Calculated properties

Formula, Symmetry, Theory, Result
trigonal F6 K1 Li1 Si1, P312, DFT (r2SCAN), "ion-clamped dielectric constant 1.78; lowest optic-mode frequency ω_opt,min 93 1/cm; highest zone-centre phonon wavenumber with the longitudinal-optical (LO) correction 840 1/cm; Pekar factor 1/ε∞ − 1/ε_0 0.341"
cubic perovskite TlCdF3, -, DFT (r2SCAN), ion-clamped dielectric constant 3.04; frequency of the softest optical mode at the Brillouin-zone center -45 1/cm; highest zone-centre phonon wavenumber with the longitudinal-optical (LO) correction 465 1/cm